Calculated properties

Measurements on FePt3 (Cu3Au type, Pm-3m) find an ordered moment of 3.3 μB (for Fe, 0 K, saturation moment). We ran mBEEF on FePt3 (P4/mmm) and found that its density of states N(E) averaged over approximately EF ± 0.4 eV is 0.714 states/eV per atom and its largest local spin magnetic moment μ_spin is 3.596 Bohr magnetons.